{"formula": "Bi5SbSeTe5", "sg": "P3m1", "case": "neutral Sb interstitial, 36-atom cell", "xc": "PBE+D3(BJ)", "largest displacement of a host atom [Å]": 1.683}
{"formula": "In2GaP3", "sg": "P3m1", "case": "neutral P interstitial, 24-atom cell", "xc": "DFT-PBEsol", "largest displacement of a host atom [Å]": 1.150}
{"formula": "mullite-type Bi2Al4O9", "case": "neutral oxygen monovacancy (site 1 of 4), supercell of 30 atoms", "xc": "DFT-PBEsol", "largest displacement of a host atom [Å]": 0.373}
{"formula": "SnSi3", "sg": "P-4m2, no. 115", "case": "neutral oxygen interstitial, supercell of 32 atoms", "xc": "DFT-PBEsol", "largest displacement of a host atom [Å]": 0.489}